Simulation summary

Q: What does r²SCAN give for the calcium copper tin oxide CaCu₃Sn₄O₁₂ (Im3̄)?
A: The rms displacement along one axis at 298 K (Ca) is 0.106 Å, the rms displacement along one axis at 298 K (Cu) is 0.068 Å, the rms displacement along one axis at 298 K (Sn) is 0.054 Å and the rms displacement along one axis at 298 K (O) is 0.081 Å.

Q: What does r²SCAN give for ordered CoGa₀.₇₅Al₀.₂₅ (P4/mmm)?
A: The rms displacement along one axis at 298 K (Co) is 0.065 Å, the rms displacement along one axis at 298 K (Ga) is 0.064 Å and the rms displacement along one axis at 298 K (Al) is 0.064 Å.

Q: What does r²SCAN give for SmPS (Pnma)?
A: The rms displacement along one axis at 298 K (Sm) is 0.074 Å, the rms displacement along one axis at 298 K (P) is 0.083 Å and the rms displacement along one axis at 298 K (S) is 0.077 Å.

Task: estimate the r2SCAN+rVV10 result for the potassium sodium indium arsenide K₂NaInAs₂ (Ibam).
Answer: rms displacement along one axis at 298 K (K) 0.159 Å, rms displacement along one axis at 298 K (Na) 0.137 Å, rms displacement along one axis at 298 K (In) 0.110 Å and rms displacement along one axis at 298 K (As) 0.116 Å